DFT results

PBEsol on HSE06 geometries run on wurtzite gallium(III) nitride (space group P63mc, hexagonal), complex of fluorine replacing nitrogen and aluminum replacing gallium, charge +1, spin 1/2, about Cs symmetry, nucleus: Ga with 4 N at 1.94 to 1.95 Å, 3.13 Å from the atom with the most spin, mean of 2 alike (remark: this charge is never the stable one; the sign means little, as η is near 1) finished: e²qQ/h for ⁶⁹Ga = -3.71 MHz
DD-PBE0 on HSE06 geometries run on β-gallium(III) oxide (space group C2/m, monoclinic), complex of magnesium replacing gallium and carbon replacing oxygen, charge +2, spin 1/2, on the O site with 3 Ga at a mean 1.91 Å and the Ga site with 6 O at a mean 2.00 Å, about C1 symmetry, nucleus: Ga with 3 O at 1.81 to 1.86 Å and 1 C at 2.01 Å, 2.01 Å from the atom with the most spin finished: e²qQ/h for ⁶⁹Ga = -37.3 MHz, Voronoi spin population of the atom = 0.017 electrons